DFT-PBEsol predicts that a (100)-oriented surface of double perovskite Sr2FeReO6 (I4/m) (5.5 Å thin film) (remark: doubtful) has a vacuum work function of 3.77 eV.
r2SCAN+rVV10 predicts that a 2D form of Cu2CrSe4 (I-42m) (3L) has a valence band maximum below the vacuum level of 5.14 eV.
hybrid DFT (HSE06) gives a Rb dopant on a Na site in NaLiZnTe2 (P3m1) (1 out of 9) a theoretical max. energy gap near E_F of 1.736 eV and a theoretical gap between the highest occupied and lowest unoccupied levels of 1.736 eV.
DFT (r2SCAN) predicts that ordered Ba0.25Ca0.75Al2 (Cm) has a DOS within ~0.4 eV of E_F of 0.475 states/eV per atom.
PET-OMAD-S (machine-learned potential) predicts that Nb2CuSi2 (Immm) has an atomic volume of 14.4 Å3/atom.
SG4 gives a (110)-oriented surface of LiTlZnSe2 (C2/m) (11.6 Å thin film) a conduction band minimum below the vacuum level of 3.34 eV.
DFT (r2SCAN) predicts that a neutral Ga-on-Sc antisite (site 1 of 3) in Mg2Sc3GaO8 (Cm) (28-atom cell, from the pure elements) has an E_form of 5.36 eV.
r2SCAN+D3(BJ)-ATM gives a 2D form of GeAsSe (C2/m) (1L) a conduction band minimum below the vacuum level of 4.04 eV.
LDA+U gives a (100)-oriented surface of Rb2CuCl2Br2 (Cmce) (8.1 Å thin film) a maximum site-projected spin moment of 0.475 Bohr magnetons.
MVS predicts that a P dopant on a S site (site 2 of 2) in Sc6Se2S3 (C2/m) (1 out of 9) has a DOS within ~0.4 eV of E_F of 0.482 states/eV per atom.
DFT-PBEsol gives a neutral native La interstitial in La6Ge2Te3S (P-1) (36-atom supercell, elemental reference states) an E_form of 3.14 eV.
DFT (r2SCAN) predicts that a (100)-oriented surface of ordered AlP0.4Sb0.6 (I-4m2) (8.3 Å thin film) has a nearest-neighbor distance averaged over all atoms of 2.472 Å, a slab thickness d between the centres of the outermost atoms of 7.261 Å and a minimum interatomic distance of 2.341 Å.
hybrid DFT (HSE06) predicts that a neutral native Ga interstitial in YRh2GaSi (P4/nmm) (30-atom supercell, elemental reference states) (remark: doubtful: it includes the strain energy of another functional's geometry) has an E_form of 2.06 eV.
rev-vdW-DF2 predicts that neutral Cu on the La site in La2Ir3CuP4 (P-4m2) (cell size N_atoms = 30) has a DOS within ~0.4 eV of E_F of 0.408 states/eV per atom.
r2SCAN+SOC predicts that a (311)-oriented surface of fcc Ag (4.9 Å thin film) has a DOS within ~0.2 eV of E_F of 0.261 states/eV per atom.
DFT (r2SCAN) gives a (11-20)-oriented surface of Sc2SbTe (R-3m) (8.2 Å thin film) a nearest-neighbor distance averaged over all atoms of 2.861 Å, a slab thickness d between the centres of the outermost atoms of 6.753 Å and a minimum interatomic distance of 2.777 Å.
BEEF-vdW predicts that Fe5Co2Ni5 (C2/m) has a magnetic moment per atom of 1.61 Bohr magnetons per atom.
DFT (r2SCAN) gives a Zn dopant on an Al site (site 1 of 2) in Cu5Al (P3m1) (16.7% Zn doping) an a-axis lattice constant of 2.602 Å, a c-axis lattice parameter of 24.63 Å, an average distance from the impurity site to the 12 nearest atoms of 2.587 Å and a relative change in volume per atom of -0.312 %.
DFT (r2SCAN) predicts that the (100) surface of AgAl (P4/nmm) (7.1 Å film) has a vacuum work function of 4.03 eV.
DFT (r2SCAN) predicts that Ti3Mo2 (R-3m) has a DOS within ~0.2 eV of E_F of 1.178 states/eV per atom.
r2SCAN+SOC predicts that a (110)-oriented surface of HfZrAuAg (P4mm) (12.2 Å thin film) has a surface formation energy of 1.63 J m⁻².
DFT (r2SCAN) predicts that the (100) surface of IrNi4 (I4/m) (8.4 Å film) (remark: doubtful: it includes the strain energy of another functional's geometry) has a surface formation energy of 2.63 J m⁻².
rMS-RPBEl gives a Ni dopant on a Pd site in Sc2Pd2Ag (P4/mbm) (1 out of 12) (remark: doubtful: it includes the strain energy of another functional's geometry) a substitutional energy of 0.79 eV.
DFT (r2SCAN) gives a neutral Ba vacancy (14-fold site) in Ba3InSe4Cl (I4/mcm) (36-atom cell) an average outward relaxation of the first-neighbor shell around the defect of 0.090 Å and a maximum host-atom displacement Δr_max of 0.262 Å.
DFT-PBEsol predicts that a Sb dopant on a Ge site in BaAu3Ge (C2/m) (1 out of 6) has a DOS within ~0.4 eV of E_F of 0.389 states/eV per atom.
DFT (r2SCAN) gives Nb2CrMn (P4/mmm) an a-axis lattice constant of 4.340 Å and a c-axis lattice parameter of 3.067 Å.
LDA (VWN) predicts that MgNbFeNi (F-43m) has a DOS within ~0.4 eV of E_F of 0.859 states/eV per atom.
SG4 gives a (10-10)-oriented surface of CaBi (P63/mmc) (4.2 Å thin film) (remark: doubtful) a DOS within ~0.2 eV of E_F of 0.460 states/eV per atom.
DFT-PBEsol gives a neutral native Te interstitial in Li2YBiTe4 (P2/m) (cell size N_atoms = 32) a theoretical max. energy gap near E_F of 0.761 eV and a theoretical gap between the highest occupied and lowest unoccupied levels of 0.761 eV.
DFT (r2SCAN) predicts that the (110) surface of MgZr2Mo (P4/mmm) (7.2 Å film) has a vacuum work function of 4.08 eV.
PET-OMAD-S (machine-learned potential) gives Hf6InGaN (P3m1) a formation energy per atom of -0.61 eV/atom.
DFT (r2SCAN) predicts that neutral C on the Si site (site 2 of 2) in NbSi4C5 (I-4m2) (cell size N_atoms = 50) has a DOS within ~0.4 eV of E_F of 0.244 states/eV per atom.